DFT results

When Al2O3/GaN(0001) interface with a nearby oxygen vacancy (Ga-face (0001) GaN/a-Al2O3 interface 1, 0.8 Å into the Al2O3) is calculated with r2SCAN meta-GGA (remark: one site in one model; a metastable level in HSE06; the same calculation in HSE06 missed its lab check), the energy of the +1/0 transition level relative to the valence-band edge of GaN is 1.30 eV.
When an O atom (neighbours Ga at 1.78 Å (which has 4 O), Zn at 2.00 Å (5 O), In at 2.08 Å (6 O); 3.02 Å from the defect) at interstitial H (charge -1; as H on metal; nearest metals Ga at 1.6 Å, Ga at 2.4 Å, Zn at 2.5 Å, Zn at 3.0 Å and In at 3.5 Å) in a-InGaZnO (In:Ga:Zn = 2:2:1) is calculated with HSE06 on r²SCAN geometries (remark: such values missed their lab check; a learned potential made the glass; usually not the lowest form at this charge; includes a lasting rearrangement of the glass; the sign means little, as η is near 1), the ¹⁷O NMR quadrupolar coupling parameter C_Q is -4.15 MHz and the η (EFG) is 0.96.
When aqueous [Ir(OH)(H2O)5]²⁺ (octahedral, singlet) is calculated with B3LYP-D4/C-PCM with 12 explicit outer waters, the mean Ir–OH bond distance is 2.040 Å, the mean bond length ⟨Ir–Ow⟩ is 2.078 Å, the average number of hydrogen bonds donated to outer-sphere water molecules is 10.3 and the mean count of accepted hydrogen bonds from outer-sphere water is 5.
When a free-standing (-111) film of 6 cation layers cut from monoclinic (P21/c) ZrO2 (bare, doped with 1 Ge for Zr per 44 Å² cell, dopants in the second cation layer) is calculated with r²SCAN+rVV10 (remark: not checked against measurements; the k-mesh can miss a band edge), the IP (surface near the dopants) is 6.77 eV, the ionisation energy of the far face is 6.85 eV, the electron affinity χ on the dopant side is 2.89 eV, the electron affinity (E_vac − EC), far face is 2.97 eV and the calculated E_gap (counting any surface states) is 3.9 eV.
We ran ωB97X-D3(BJ) on gaseous FeO(OH) (name: hydroxooxoiron) (remark: a ground state's spin is unsure) and found that its ZPE correction is 0.379 eV.
We ran ωB97M-V//ωB97X-D3(BJ) on gaseous PtBr3 (name: platinum tribromide) and found that its energy change of the cation on relaxation from the neutral geometry is -0.26 eV and its anion relaxation energy (E_relaxed − E_neutral geometry) is -0.14 eV.
We ran r²SCAN+rVV10 on the band of the symmetric Ge-H stretch of GeH3 bonded to Si (one mode per cell) at the reacting site after the step GeH4(g) → GeH3* + H* (at the two atoms of one dimer (bare Si and bare Si)) on clean Si0.5Ge0.5(001)-2×1 (simulation cell of 2.5 nm²) (remark: not checked against measurements; this method's intensities are noisy on Si and Ge, and weak ones by twofold or more; the product may have lower forms) and found that its IIR per cell (E ⊥ surface) is 15 km/mol.
We ran r2SCAN meta-GGA on tetragonal (P42/nmc) Hf0.5Zr0.5O2 with Si on 18.8% of the cation sites (stress-free, one quasi-random Hf13Zr13Si6O64 cell) (remark: the same calculation in r2SCAN+rVV10 missed its lab check; the tetragonal cell is distorted, and is tetragonal only on average; the cell is held, and may deform if free) and found that its mean static relative permittivity at constant strain is 23.8, its lowest principal static κ at fixed strain is 18.1, its median principal value of the static relative permittivity tensor, constant strain is 22.3 and its maximum principal value of the clamped static dielectric tensor (constant strain) is 31.1.
We ran r²SCAN+rVV10 on La-doped tetragonal (P42/nmc) Hf0.5Zr0.5O2 with La on 18.8% of cation sites and compensating vacancies on 4.69% of O sites (zero pressure, one Hf13Zr13La6O61 SQS) (remark: the tetragonal cell is distorted, and is tetragonal only on average; nearer to cubic than to tetragonal) and found that its mean BEC of La is 4.22 e, its mean BEC of Hf is 5.25 e, its mean BEC of Zr is 5.37 e and its mean BEC of O is -2.68 e.
When a Ga atom (neighbours O at 1.85, 1.91 and 1.91 Å; H at 1.60 Å; nearest metal Zn at 2.84 Å; 1.6 Å from the defect) at an O vacancy holding one H (charge +1; as H on metal; the missing O was bonded to 1 Ga and 3 Zn; nearest metals Ga at 1.7 Å, Zn at 2.1 Å, Zn at 2.4 Å, Zn at 2.8 Å and Zn at 3.3 Å) in a-InGaZnO (In:Ga:Zn = 1:3:6) is calculated with r2SCAN meta-GGA (remark: such values missed their lab check; a learned potential made the glass), the C_Q (e²qQ/h) of ⁷¹Ga is -11.3 MHz and the η (EFG) is 0.36.
When an acac overlayer on the (111) face of nickel (1.32 nm² cell, acac: acetylacetonate) is calculated with rev-vdW-DF2, the work function of the adsorbate-covered surface at 3.0 per nm² is 3.58 eV, the Bader net charge per adsorbed species (mean) at 3.0/nm² is -0.82 e, the work function of the adsorbate-covered surface at 3.8 per nm² is 3.55 eV, the Bader net charge per adsorbed species (mean) at 3.8/nm² is -0.71 e, the work function of the adsorbate-covered surface at 4.5 per nm² is 3.83 eV and the Bader net charge per adsorbed species (mean) at 4.5/nm² is -0.63 e.
We ran ωB97M-V/SMD//B3LYP-D4 on the aqueous cleavage of the Si-H bond of Si(OSiH3)(SiH3)2-H (a cluster model of silicon's native oxide) by F⁻ (3 further explicit waters, etchant at 1 mol/L, associative path) (remark: this method missed its lab check; no saddle was found, so a constrained structure stands in for it) and found that its G_rel of the 1st TS (forming Si–F bond, 25 °C, zero at separated reactants) is 47.0 kJ/mol.
We ran a collision-limit estimate on CCSD(T)//PBE0-D3(BJ) on the gas-phase reaction CuCl(CNMe) → CuCl + CNMe (CNMe: methyl isocyanide) (remark: not checked against measurements) and found that its upper-bound log10 k(p→∞) at 200 °C, with k in s⁻¹ is -7.8, its upper-bound log10 k(p→∞) at 300 °C, with k in s⁻¹ is -3.4 and its upper-bound log10 k(p→∞) at 400 °C, with k in s⁻¹ is -0.3.
When the reaction 14/3 RhAl(s) + [RhCl(PF3)2]2(g) → 4 AlF3(s) + 28/9 Rh2P(s) + 4/9 RhP2(s) + 1/3 [AlCl3]2(g) is calculated with r²SCAN+rVV10//rev-vdW-DF2 (remark: this method missed its lab check, putting depositions too far uphill), the reaction energy without zero-point or thermal corrections is -21.08 eV, the Gibbs free energy of reaction at 200 °C and 1 bar partial pressure of each gas is -19.67 eV, the Gibbs free energy of reaction at 300 °C and 1 bar partial pressure of each gas is -19.37 eV and the Gibbs free energy of reaction at 400 °C and 1 bar partial pressure of each gas is -19.08 eV.
When the etch step (*O)3SiH + HCl(g) → (*O)2SiHCl + *OH (HCl breaking the Si-O back bond) on α-cristobalite SiO2(101) with 4.9 Si-H per nm² (in-plane cell area of 1.63 nm²) is calculated with transition-state theory on r²SCAN+rVV10 (remark: this method missed its lab check on barriers), the common logarithm of the rate in s⁻¹ per empty site for crossing the barrier from the gas at 1 Torr and 25 °C is -17.1, the common logarithm of the rate in s⁻¹ per empty site for crossing the barrier from the gas at 1 Torr and 250 °C is -8.8, the common logarithm of the rate in s⁻¹ per empty site for crossing the barrier from the gas at 1 Torr and 600 °C is -4.3, the log10 of the forward rate constant (s⁻¹) at 25 °C, starting from the adsorbed reactant is -11.8, the log10 of the forward rate constant (s⁻¹) at 250 °C, starting from the adsorbed reactant is -1.9 and the log10 of the forward rate constant (s⁻¹) at 600 °C, starting from the adsorbed reactant is 3.3.
When the oxygen vacancy with 2 adjacent Hf replaced by 2 La near the interface between amorphous HfO2 and amorphous InGaZnO4 (distance from interface 1 into the amorphous HfO2: 0.0 Å) is calculated with HISS (remark: one site in one model; includes a wider rearrangement of the stack; a lower structure may be missing; a hybrid's energy for a metal is a doubtful reference; not checked against measurements), the passivation reaction energy (negative if exothermic) exchanging atoms with double hcp La and hcp Hf (Fermi level at mid-gap of amorphous InGaZnO4) is 4.60 eV.